When the H<sub>i</sub> defect in HfZrO<sub>4</sub> in Pc (polar orthorhombic phase, Hf and Zr in alternate (001) planes, charge 0, spin 1/2, about C1 symmetry, nucleus: Zr with 7 O at 2.10 to 2.29 Å and 1 H at 2.56 Å, with the most spin) is calculated with DD-PBE0 on HSE06 geometries (remark: not checked against measurements; this charge is never the stable one), the quadrupole interaction constant eQV_zz/h for zirconium-91 is 28.8 MHz.

We ran DFT-HSE06 on C on O's site in monoclinic ZrO2 in P21/c (charge +2, spin 1, on the O site with 3 Zr at a mean 2.09 Å, about C1 symmetry, nucleus: Zr with 6 O at 2.03 to 2.32 Å and 1 C at 2.44 Å, 2.44 Å from the atom with the most spin) (remark: this charge is never the stable one; the ground state is unsure) and found that its quadrupole interaction constant eQV_zz/h for zirconium-91 is -34.5 MHz, its quadrupole asymmetry parameter is 0.83, its net unpaired spin inside the atomic Voronoi polyhedron is 0.082 electrons, its spin-up minus spin-down s occupation in the atom's PAW sphere is 0.012 electrons, its p-orbital spin population in the atom's PAW sphere is 0.005 electrons and its atomic d spin population ρ<sub>d</sub> (PAW sphere) is 0.045 electrons.

We ran DFT-HSE06 on the v<sub>Zr</sub> defect in zircon-type ZrSiO<sub>4</sub> (charge -3, spin 1/2, about Cs symmetry, nucleus: Zr with 8 O at 2.10 to 2.31 Å, 4.22 Å from the atom with the most spin) (remark: this charge is never the stable one; the state is in doubt) and found that its quadrupole interaction constant eQV_zz/h for zirconium-91 is -27.0 MHz, its quadrupole asymmetry parameter is 0.41 and its net unpaired spin inside the atomic Voronoi polyhedron is 0.000 electrons.

When the (Zr<sub>Si</sub> + v<sub>O</sub>) complex in α-quartz SiO<sub>2</sub> in P3<sub>2</sub>21 (charge -1, spin 1/2, about C1 symmetry, nucleus: Zr with 3 O at 1.98 to 2.01 Å, part of the defect and with the most spin) is calculated with DD-PBE0 on HSE06 geometries (remark: not checked against measurements), the quadrupole interaction constant eQV_zz/h for zirconium-91 is 39.7 MHz.